crystal	symmetry	theory	result
KTl2CuO2	Pnnm	r2SCAN+rVV10	density 6.87 g/cm³; energy above competing phases 39 meV/atom; cohesive energy 3.43 eV/atom
Fe2Ir	I4/mmm	r²SCAN	density 12.97 g/cm³; energy above competing phases 10 meV/atom; cohesive energy 5.65 eV/atom; states at Fermi level 0.50 per eV per atom
NbIr2	I41/amd	r²SCAN	density 17.34 g/cm³; energy above competing phases 14 meV/atom; cohesive energy 7.53 eV/atom; states at Fermi level 0.53 per eV per atom
HoNiSi	Pnma	r²SCAN	density 8.39 g/cm³; energy above competing phases -27 meV/atom; states at Fermi level 0.55 per eV per atom